trigonal SrZn2Sb2 (space group P-3m1) / r²SCAN+rVV10 / formation energy per atom: -0.6 eV per atom
NaLi2PtH3 (space group P4/mmm) / PBEsol / formation energy per atom: -0.4 eV per atom
monoclinic SbOCl (space group C2/m) / r²SCAN+rVV10 / formation energy per atom: -1.3 eV per atom; vs measured: SbOCl (P21/c): formation enthalpy -374 kJ/mol (single crystal, 298 K)
CrSI (space group P42/mmc) / r²SCAN+rVV10 / formation energy per atom: -0.8 eV per atom
orthorhombic ErSeI (space group Pmmn) / vdW-DF-cx / formation energy per atom: -1.7 eV per atom
hexagonal Mg4Zn3 (space group P6/mmm) / r2SCAN / formation energy per atom: -0.1 eV per atom
tetragonal SnSe2 (space group I-42d) / r²SCAN+rVV10 / formation energy per atom: -0.4 eV per atom; vs measured: SnSe2 (P-3m1): formation enthalpy -124.7 kJ/mol (298 K)
CsBOS (space group Cmc21) / r²SCAN+rVV10 / formation energy per atom: -1.8 eV per atom
orthorhombic Ba2SrAsN (space group Cmcm) / HSE06 / formation energy per atom: -0.9 eV per atom
trigonal BaAlSiH (space group P3m1) / r2SCAN / formation energy per atom: -0.5 eV per atom
monoclinic TiOF2 (space group C2/m) / r2SCAN / formation energy per atom: -3.5 eV per atom
SrPbBi (space group P63/mmc) / r2SCAN / formation energy per atom: -0.5 eV per atom
rhombohedral TlSmS2 (space group R-3m) / r²SCAN+rVV10 / formation energy per atom: -1.7 eV per atom
trigonal MoO3 (space group P31c) / r²SCAN+rVV10 / formation energy per atom: -2.1 eV per atom; vs measured: MoO3 (orthorhombic MoO3 type, Pnma): formation enthalpy -180.3 kcal/mol (298 K)
Cs3AuTe2 (space group Ibam) / r²SCAN+rVV10 / formation energy per atom: -0.9 eV per atom
ThCoSi3 (space group I4mm) / r2SCAN / formation energy per atom: -0.6 eV per atom
Sr3PbS4 (space group Pmmm) / HSE06 / formation energy per atom: -1.9 eV per atom
oP10-CrB4 / r2SCAN / formation energy per atom: -0.3 eV per atom
hexagonal GaTe / r²SCAN+rVV10 / formation energy per atom: -0.4 eV per atom; vs measured: GaTe (C2/m): formation enthalpy -78 kJ/mol (298 K, calorimetry)
monoclinic Co2AsS3 (space group P2_1) / PBEsol / formation energy per atom: -0.5 eV per atom
monoclinic K2Zn2AlAs3 (space group Pm) / r2SCAN / formation energy per atom: -0.6 eV per atom
sodalite-type Li4Al3Si3O12Cl / r2SCAN / formation energy per atom: -3.0 eV per atom
hexagonal ErZnGa (space group P6_3mc) / r2SCAN / formation energy per atom: -0.7 eV per atom
tetragonal Sr2BeMoN4 (space group I-4) / PBE / formation energy per atom: -0.8 eV per atom